(0001)-oriented Au2B2LuNaPt6 surface [P6/mmm, hexagonal], slab: large by r2SCAN -> r²SCAN adsorption energy of H -0.47 eV, r²SCAN adsorption energy of S -1.33 eV, r2SCAN-calculated ΔΔE_ads(H − S) 0.87 eV